Simulation summary

[rev-vdW-DF2] reaction Ru(Me-amd)2(CO)2* → Ru(CH3NC(CH3)NCH2)(Me-amd)(CO)2* + H* on Ru(10-15) precovered with 5.9 NH per nm², 1.69 nm² cell, Me-amd: N,N'-dimethylacetamidinate (remark: this method missed its lab check on clean surfaces' barriers; the layer rearranges into a higher form than its reference, and a lower one may exist; the search may have missed a lower arrangement of the layer): activation barrier from the adsorbed reactant = 0.73 eV, energy of the transition state relative to the gas-phase reactant = -2.15 eV, energy of the transition state less that on the clean surface, both relative to the gas = 2.78 eV